Q: What does rev-vdW-DF2//r2SCAN+rVV10 give for the reaction SiH2(g) + Cl* → SiH2Cl* (insertion in a surface bond) at a surface Sn atom next to Ge on chlorine-covered germanium (001) 2×1 surface (surface supercell of 2.56 nm²) (remark: not checked against measurements; a structure isn't fully relaxed)?
A: The adsorption energy before reaction (negative if bound) is -1.83 eV and the reaction energy (from the separated reactants to the product) is -3.02 eV.

Q: What does r2SCAN+rVV10 give for the reaction O-Mg(C5H5)* + O3 → O-Mg(C5H5O3)* (oxidant's insertion; following O-H* + MgCp2 → O-Mg(C5H5)* + CpH; the grafted Mg is bonded to one O and one OH of the surface) on α-cristobalite SiO₂(101) surface with a single-silanol density of 4.9 nm⁻² (surface supercell of 1.63 nm²) (remark: not checked against measurements)?
A: The adsorption energy before reaction (negative if bound) is -0.29 eV and the reaction energy (from the separated reactants to the product, at the best site found) is -1.50 eV.

Q: What does HSE06-D3(BJ)//r2SCAN+rVV10 give for the reaction Ga-N-H* + TaCl5 → Ga-N-TaCl4* + HCl (next cycle's ligand exchange; following N-H* + GaMe3 → N-GaMe2* + CH4 and then N-GaMe2* + NH3 → N-GaMe(NH2)* + CH4 and then N-GaMe(NH2)* + NH3 → N-Ga(NH2)2* + CH4; the grafted Ga is bonded to one N and one NH2 of the surface) on β-Si₃N₄(0001) terminated with 6.0 NH₂ and 6.0 NH groups per nm² (simulation cell of area 1.50 nm²) (remark: not checked against measurements)?
A: The adsorption energy before reaction (negative if bound) is -2.26 eV, the reaction energy (from the separated reactants to the separated products) is -1.38 eV, the reaction energy (from the separated reactants to the separated products, at the best site found) is -1.61 eV, the reaction energy (from the separated reactants to the adsorbed products, before desorption) is -1.84 eV and the desorption energy of the gaseous product is 0.47 eV.

Task: estimate the RPBE//r2SCAN+rVV10 result for the etch step (*Ge)2(*GeH)Ge(OH) + HF(g) → (*Ge)2(*GeH)GeF + H2O(g) (HF replacing OH) on dimerized Ge(100)-(2×1) with one OH at the same end of every dimer in the row and one H at the opposite end (at the Ge whose 1.80 Å bond ruptures, initially bound to O at 1.80 Å and to Ge at 2.44, 2.45 and 2.52 Å, lateral cell area 1.28 nm²) (remark: not checked against measurements).
Answer: adsorption energy before reaction (negative if bound) -0.51 eV, reaction energy (from the separated reactants to the separated products) -0.35 eV, reaction energy (from the separated reactants to the adsorbed products, before desorption) -0.47 eV and desorption energy of the gaseous product 0.12 eV

Task: estimate the RPBE//r2SCAN+rVV10 result for the reaction NH3(g) + CH3* → NH2* + CH4(g) (exchange with a surface group; the molecule's H atom bonds to the surface group's C atom, and the rest of the molecule stays on the surface) at a surface Ga atom on otherwise hydrogen-covered (0001) face of GaN subjected to −3.0% strain parallel to the surface (θ_H = 0.75 ML, neighbouring Ga site occupied by H, cell area 0.99 nm²) (remark: not checked against measurements).
Answer: adsorption energy before reaction (negative if bound) -1.12 eV, reaction energy (from the separated reactants to the separated products) -0.73 eV and reaction energy (from the separated reactants to the adsorbed products, before desorption) 0.01 eV

Q: What does r2SCAN+rVV10 give for the etch step F2(g) → F (on a further Ge and a further Si) + F (on the site's neighbour Si), with the surface's Ge-Si parted (the first reaction of F2 near the Ge-Si back bond of (*Ge)(*Si)(*SiF)GeF) on Si₀.₅Ge₀.₅(100)-(2×1):F (one F per dimer atom) (at a site with one Ge that starts bonded to F at 1.75, Si at 2.40, Si at 2.47 and Ge at 2.44 Å, 1.22 nm² cell) (remark: not checked against measurements; one random arrangement of the alloy)?
A: The adsorption energy before reaction (negative if bound) is -0.23 eV and the reaction energy (from the separated reactants to the product) is -6.71 eV.

Task: estimate the RPBE//r2SCAN+rVV10 result for the reaction GaCl3(g) → GaCl2* + Cl* (dissociative adsorption; GaCl2 goes to the Al atom and Cl to the N atom) at two bonded surface atoms (bare Al and bare N) on bare AlN (112̄0) surface (simulation cell of area 1.07 nm²) (remark: not checked against measurements).
Answer: adsorption energy before reaction (negative if bound) -2.00 eV

Task: estimate the RPBE//r2SCAN+rVV10 result for the reaction O-H* + Ti(NMe2)4 → O-Ti(NMe2)3* + HNMe2 (first ligand exchange) on OH-functionalized Si(100)-(2×1) with one OH/H pair on each dimer, identically oriented throughout the row (simulation cell of area 1.18 nm²) (remark: not checked against measurements).
Answer: adsorption energy before reaction (negative if bound) 0.95 eV, reaction energy (from the separated reactants to the separated products) -0.59 eV, reaction energy (from the separated reactants to the separated products, at the best site found) -0.72 eV, reaction energy (from the separated reactants to the adsorbed products, before desorption) -0.01 eV and desorption energy of the gaseous product -0.58 eV

Q: What does r2SCAN+rVV10 give for the reaction O-H* + VOCl3 → O-VOCl2* + HCl (first ligand exchange) on hydroxylated monoclinic HfO₂(1̄11) surface with terminal and bridging OH densities of 2.3 and 2.3 nm⁻², respectively (surface supercell of 1.31 nm²) (remark: not checked against measurements)?
A: The adsorption energy before reaction (negative if bound) is -1.70 eV, the reaction energy (from the separated reactants to the separated products) is -1.08 eV and the reaction energy (from the separated reactants to the separated products, at the best site found) is -1.89 eV.

Q: What does HSE06-D3(BJ)//r2SCAN+rVV10 give for the reaction Sb(CH3)3(g) → Sb(CH3)2* + CH3* (dissociative adsorption) at the two atoms of one dimer (bare As and bare As) on clean InAs(001)-β2(2×4) (the dimer is a top one, 2.96 nm² cell) (remark: not checked against measurements; the adsorbed state is at another site)?
A: The adsorption energy before reaction (negative if bound) is -1.38 eV.

Q: What does RPBE//r2SCAN+rVV10 give for the ligand transfer F* + Si(CH3)3(NMe2) → NMe2* + SiF(CH3)3, which hands NMe2 to a top Ga atom (originally bonded to 3 F and 2 O) on fluorinated β-Ga2O3(010), with 11.6 F per nm² (1.37 nm² cell) (remark: not checked against measurements; the surface is metastable, as it has a lower form)?
A: The adsorption energy before reaction (negative if bound) is -0.05 eV, the reaction energy (from the separated reactants to the separated products) is -1.12 eV and the reaction energy (from the separated reactants to the adsorbed products, before desorption) is 0.39 eV.

Q: What does r2SCAN+rVV10 give for the etch step *InCl + Cl2(g) → *InCl-Cl + Cl (on 1 P), where Cl is shared with In (Cl2 splitting its Cl-Cl bond; once the site has reacted with 1 Cl2) on InP(110) at zero adsorbate coverage (cell area 1.47 nm²) (remark: not checked against measurements)?
A: The adsorption energy before reaction (negative if bound) is -0.79 eV and the reaction energy (from the separated reactants to the product) is -2.48 eV.

Task: estimate the rev-vdW-DF2//r2SCAN+rVV10 result for the ligand transfer F* + Ga(CH3)3 → CH3* + GaF(CH3)2, which hands CH3 to a top Zr atom (originally bonded to 6 F) on (1̄11) crystal plane of beta-phase ZrF₄, as a surface (cell area 1.80 nm²) (remark: not checked against measurements).
Answer: adsorption energy before reaction (negative if bound) -0.47 eV, reaction energy (from the separated reactants to the separated products) 1.10 eV, reaction energy (from the separated reactants to the adsorbed products, before desorption) -0.31 eV and desorption energy of the gaseous product 1.41 eV

Q: What does ωB97M-V//r2SCAN+rVV10 give for the ligand transfer F* + Hacac → acac* + HF, which hands acac to a top Hf atom (originally bonded to 6 F) on HfF4(-111) (1.78 nm² cell) (remark: not checked against measurements)?
A: The adsorption energy before reaction (negative if bound) is -1.71 eV, the reaction energy (from the separated reactants to the separated products) is -0.95 eV, the reaction energy (from the separated reactants to the adsorbed products, before desorption) is -1.43 eV and the desorption energy of the gaseous product is 0.48 eV.

Task: estimate the HSE06-D3(BJ)//r2SCAN+rVV10 result for the ligand transfer F* + Hacac → acac* + HF, which hands acac to a top Al atom (originally bonded to 5 F) on α-AlF₃ (112̄0) (cell area 1.39 nm²) (remark: not checked against measurements).
Answer: adsorption energy before reaction (negative if bound) -2.27 eV, reaction energy (from the separated reactants to the adsorbed products, before desorption) -2.31 eV and reaction energy (from the separated reactants to the separated products, in the surface's lowest form found) -1.51 eV

Task: estimate the HSE06-D3(BJ)//r2SCAN+rVV10 result for the ligand transfer F* + SiI4 → I* + SiFI3, which hands I to a top Zn atom (originally bonded to 4 F and 1 O) on fluorinated wurtzite ZnO(10-10), with 11.9 F per nm² (1.34 nm² cell) (remark: not checked against measurements; the surface is metastable, as it has a lower form).
Answer: adsorption energy before reaction (negative if bound) -0.85 eV, reaction energy (from the separated reactants to the separated products) -1.37 eV, reaction energy (from the separated reactants to the adsorbed products, before desorption) -2.13 eV and desorption energy of the gaseous product 0.76 eV